First-principles data

CaTi₂VN₄ [P2/c, #13] | r²SCAN | computed band gap: 0.0 eV
Bi₂CrS₄ [P2₁/m, #11] | r2SCAN+rVV10 | density: 6.15 g/cm³ | energy above competing phases: 61 meV/atom | cohesive energy: 3.62 eV/atom | states at Fermi level: 0.06 per eV per atom